Calculated properties

compound & symmetry & functional & result \\
\hline
B3 C1 W6 & Amm2, #38 & hybrid DFT (HSE06) & average volume per atom 11.3 Å^3/atom \\
Al2 As2 Ga1 Sb1 & P3m1, #156 & DFT (r2SCAN) & lattice parameter a 4.131 Å; c-axis lattice parameter 10.13 Å; crystallographic density D_x 4.385 g cm⁻³; mean nearest-neighbour distance 2.491 Å \\